According to r2SCAN+SOC, the (10-10) surface of Ca2Pd6Ge3 (P-62m) (18.9 Å film) has a calculated band gap of 0.00 eV.
According to DFT (LDA), a monoclinic Cu3NiPt2(100) slab (C2/m) (15.6 Å thin film) has a calculated band gap of 0.00 eV.